Within r²SCAN+rVV10, fcc Al(100) with a cubic BaMoO$_3$(100) overlayer is found to have a work of separation W$_{sep}$ of 2.41 J/m², a shortest interatomic distance across the interface of 1.98 angstrom and a ΔΦ (BaMoO$_3$ relative to Al) of -1.12 eV. Within r²SCAN+rVV10, hcp Lu(0001) with a hcp Er(0001) overlayer is found to have a work of separation W$_{sep}$ of 2.81 J/m², a shortest interatomic distance across the interface of 3.42 angstrom and a ΔΦ (Er relative to Lu) of -0.111 eV. cubic SrTiO$_3$(100) with a tetragonal Si$_3$Ge(110) [diamond structure (100)] overlayer, coincidence cell 2 was studied in r²SCAN+rVV10, where its work of separation W$_{sep}$ equals 1.70 J/m², its shortest interatomic distance across the interface equals 1.65 angstrom and its interface dipole potential equals 0.570 eV. cubic PbS(111) with a hexagonal CdS(0001)A overlayer was studied in r²SCAN+rVV10, where its work of separation W$_{sep}$ equals 0.637 J/m², its shortest interatomic distance across the interface equals 2.57 angstrom and its interface dipole potential equals 0.594 eV. fergusonite GdNbO$_4$(110) with an orthorhombic TiGe$_2$(111) overlayer was studied in r²SCAN+rVV10 (remark: this method failed a lab check: work of separation), where its work of separation W$_{sep}$ equals 0.741 J/m². Within r²SCAN+rVV10, trigonal MgI$_2$(0001) with a cubic Mg$_3$NF$_3$(100) overlayer is found to have a work of separation W$_{sep}$ of 0.226 J/m², a shortest interatomic distance across the interface of 3.20 angstrom and an interface dipole potential of 0.0150 eV. Within r²SCAN+rVV10, rhombohedral Al$_2$O$_3$(01$\bar{1}$2) with a hexagonal AcCl$_3$(10$\bar{1}$0) overlayer is found to have a work of separation W$_{sep}$ of 0.814 J/m², a shortest interatomic distance across the interface of 2.32 angstrom and an interface dipole potential of 0.734 eV. monoclinic Al$_2$O$_3$(100) with a fcc Pb(100) overlayer was studied in r²SCAN+rVV10 (remark: this method failed a lab check: work of separation), where its work of separation W$_{sep}$ equals 0.333 J/m². bcc W(110) with a TiSi$_2$(010) [Cmcm] overlayer, coincidence cell 3 was studied in r²SCAN+rVV10, where its work of separation W$_{sep}$ equals 4.71 J/m², its shortest interatomic distance across the interface equals 2.48 angstrom and its ΔΦ (TiSi$_2$ relative to W) equals 0.285 eV. rhombohedral AgInO$_2$(01$\bar{1}$2) with a fcc Rh(111) overlayer was studied in r²SCAN+rVV10 (remark: this method failed a lab check: work of separation), where its work of separation W$_{sep}$ equals 1.85 J/m². Within r²SCAN+rVV10, cubic CsHgF$_3$(100) with a trigonal SnS$_2$(0001) overlayer is found to have a work of separation W$_{sep}$ of 0.381 J/m², a shortest interatomic distance across the interface of 2.69 angstrom and an interface dipole potential of -0.586 eV. tetragonal Cr$_5$B$_3$(101) with a cubic MgAg(110) overlayer was studied in r²SCAN+rVV10, where its work of separation W$_{sep}$ equals 2.79 J/m², its shortest interatomic distance across the interface equals 2.26 angstrom and its ΔΦ (MgAg relative to Cr$_5$B$_3$) equals -0.719 eV.